Calculated properties

r2SCAN meta-GGA run on As2 Ge2 Ti5 (Cmce, No. 64) finished: plasma energy = 1.84 eV, rms electron group velocity at EF = 2.50 ×10⁵ m/s, bulk resistivity × electron mean free path = 39.0 ×10⁻¹⁶ Ω m², minimum plasma energy ħω_p = 1.70 eV, max. plasma freq. = 1.92 eV, electrical resistivity times electron mean free path (ρ·λ) for transport along the best axis = 35.3 ×10⁻¹⁶ Ω m²
r2SCAN meta-GGA run on Ga2 Ge2 In1 (I4/mmm, No. 139) finished: plasma energy = 5.81 eV, rms electron group velocity at EF = 9.56 ×10⁵ m/s, bulk resistivity × electron mean free path = 15.2 ×10⁻¹⁶ Ω m², minimum plasma energy ħω_p = 4.39 eV, max. plasma freq. = 6.40 eV, electrical resistivity times electron mean free path (ρ·λ) for transport along the best axis = 12.9 ×10⁻¹⁶ Ω m²